We ran ωB97X-D3(BJ) on gaseous SiBr(OMe)3⁺ (doublet, cation of: bromotrimethoxysilane) and found that its widest O–Si–O angle is 117 deg.
We ran optB88-vdW//rev-vdW-DF2 on an adlayer of SiCl on Si-terminated Mo3Si(110) (1.35 nm² cell) (remark: not checked against measurements) and found that its average formation energy per adsorbate at a coverage of 0.7 nm⁻², relative to gas-phase SiH4, HCl and H2 is -1.42 eV, its average formation energy per adsorbate at a coverage of 3.0 nm⁻², relative to gas-phase SiH4, HCl and H2 is -1.50 eV, its average formation energy per adsorbate at a coverage of 4.4 nm⁻², relative to gas-phase SiH4, HCl and H2 is -1.45 eV, its average formation energy per adsorbate at a coverage of 5.9 nm⁻², relative to gas-phase SiH4, HCl and H2 is -1.39 eV, its average formation energy per adsorbate at a coverage of 7.4 nm⁻², relative to gas-phase SiH4, HCl and H2 is -1.31 eV and its average formation energy per adsorbate at a coverage of 8.9 nm⁻², relative to gas-phase SiH4, HCl and H2 is -1.19 eV.
When a H interstitial (H_{i}) in bixbyite diindium trioxide in No. 206 (defect charge of +1) is calculated with r²SCAN (remark: such values missed their lab check, which had only other elements), the initial-state ΔBE(In 3d) vs. defect-free crystal (single atom at r = 2.3 Å from defect center) is 0.59 eV, the initial-state In 3d ΔBE referenced to the defect-free host (1 atom, distance to defect center 2.6 Å, algebraic minimum over 2 nonequivalent sites at that distance) is 0.45 eV, the In 3d BE(defective) − BE(pristine), initial state only, single atom, higher-valued of 2 kinds of site at 2.6 Å from the defect centre is 0.51 eV, the average change in indium 3d binding energy from its perfect-crystal value for 2 atoms 2.9 Å from the defect center (initial-state approximation) is 0.33 eV, the initial-state ΔBE(In 3d) vs. defect-free crystal (single atom at r = 3.0 Å from defect center) is 0.33 eV and the initial-state ΔBE(In 3d) vs. defect-free crystal (single atom at r = 3.7 Å from defect center) is 0.65 eV.
We ran transition-state theory with Eckart tunneling on ωB97M-V//ωB97X-D3(BJ) on the gas-phase addition of NH3 to WOCl4 to form W(NH2)(OH)Cl4 (remark: not checked against measurements; may be far slower at low pressure) and found that its log10(k_∞/cm³ molecule⁻¹ s⁻¹) at 100 °C is -31.2, its log10(k_∞/cm³ molecule⁻¹ s⁻¹) at 200 °C is -27.4, its log10(k_∞/cm³ molecule⁻¹ s⁻¹) at 300 °C is -24.9 and its log10(k_∞/cm³ molecule⁻¹ s⁻¹) at 400 °C is -23.1.
We ran ωB97M-V/SMD//B3LYP-D4 on Si-N bond scission by aqueous H3PO4 in Si(NH2)3-NHSiF3 (a model cluster for Si3N4) (3 additional explicit H₂O, etchant at 1 mol L⁻¹, associative reaction path) (remark: this method missed its lab check) and found that its IM3 adduct electronic energy (vs. free reactants) is -98.9 kJ mol⁻¹, its ΔE_elec of TS4 (Si–N cleavage) vs. separated reactants is -88.9 kJ mol⁻¹ and its ΔE_elec of the product complex vs. separated reactants is -135.1 kJ mol⁻¹.
When the gas-phase dissociative electron attachment e⁻ + SiF3(OiPr) → SiF2(OiPr) + F⁻ is calculated with PBE0-D3(BJ)//ωB97X-D3(BJ) (remark: not checked against measurements), the thermochemical onset at 0 K is 3.55 eV.
When an O atom (bonded to 1 In and 3 Zn at 1.94 to 2.14 Å) in non-crystalline In–Ga–Zn oxide with [In]:[Ga]:[Zn] = 1:3:2 (non-defective cell, melt-quench realization 2) is calculated with r2SCAN with semicore states (remark: such values missed their lab check; a learned potential made the glass), the ¹⁷O QCC (C_Q) is -2.63 MHz.
We ran r2SCAN on r2SCAN+rVV10 geometries on the reaction Si-N + H2S → Si-SH + H-N of one molecule with one Si-N bond in hydrogenated amorphous silicon nitride (SiN:H) with 20% H (modelled as Si44N62H26) (at one 1.75 Å bond picked as typical, with the attacked Si bonded to 4 N, and the leaving N to 3 Si at angles of 112° and 124° to the bond) (remark: not checked against measurements; the glass is a bond-switching model) and found that its pre-reactive complex energy relative to the separated reactants (free molecule and empty glass) is 1.22 eV.
When a slab model of the orthorhombic Pca21 ZrO2 (101) surface (free-standing, 8 cation layers) (polar c direction, ε_∥ = +1.5% (biaxial), each 38 Å² cell carrying 1 extra OH⁻ on its positive surface and 1 extra H⁺ on its negative surface) is calculated with r2SCAN+rVV10 (remark: not checked against measurements), the effective coordination number in cation layer 1, counted from the positively polarized surface is 5.6, the effective coordination number in cation layer 2, counted from the positively polarized surface is 6.2, the effective coordination number in cation layer 3, counted from the positively polarized surface is 6.8, the effective coordination number in cation layer 4, counted from the positively polarized surface is 6.7, the effective coordination number in cation layer 5, counted from the positively polarized surface is 6.7 and the effective coordination number in cation layer 6, counted from the positively polarized surface is 6.7.
We ran ωB97M-V/SMD//B3LYP-D4 with 12 explicit outer waters on Zr(OH)6²⁻ (aq) (geometry: octahedral, multiplicity: 1) and found that its average summed intrinsic atomic orbital charge of the outer-sphere waters is -0.78 e.
We ran HSE06-D3//r2SCAN+rVV10 on SiH3(NiPr2) adsorbed at the fluorinated (-111) face of monoclinic HfO2, 18.3 F per square nanometre (adsorbed without dissociation, 0.76/nm²) (remark: not checked against measurements; the surface is metastable, as it has a lower form; a bond of the surface opens) and found that its adsorption energy E_ads (negative = exothermic) is -1.05 eV.
We ran r2SCAN+rVV10//rev-vdW-DF2 on RuOF on the (0001) surface of ruthenium (remark: the same calculation in rev-vdW-DF2 missed its lab check on binding energies; may be bound too weakly, as this method favours another spin) and found that its harmonic Gibbs free energy of adsorption at 10 Pa and 200 °C is -3.92 eV, its harmonic Gibbs free energy of adsorption at 10 Pa and 300 °C is -3.65 eV and its harmonic Gibbs free energy of adsorption at 10 Pa and 400 °C is -3.38 eV.